DFT results

When 1:2 ordered perovskite Ba3MgNb2O9 is calculated with PBE+D3, the formation energy is -3.01 eV per atom.